Within r2SCAN, Ta7GeCo4 (space group Imma) (far pair) is found to have an E_int of the pair (< 0 for attraction) of 0.001 eV.